First-principles data

Compound & Case & Theory & Remark & log10 of that cell's dilute-gas permeability in mol/(m s Pa) at 25 °C & log10 of that cell's dilute-gas permeability in mol/(m s Pa) at 200 °C & log10 of that cell's dilute-gas permeability in mol/(m s Pa) at 400 °C & log10 of that cell's dilute-gas permeability in mol/(m s Pa) at 900 °C \\
\hline
amorphous SiO2 (densified) & one CO2 molecule, at one supercell's bottleneck, ringed by 8 Si and 8 O atoms and centred 1.85 Å from the nearest atom of the empty host, with a closest C–O contact of 2.39 Å & transition-state theory on r2SCAN+rVV10 & not checked against measurements; the glass is a bond-switching model; uncertain by an order of magnitude or more; a real film may be far more permeable & -51.3 & -38.4 & -31.7 & -24.9 \\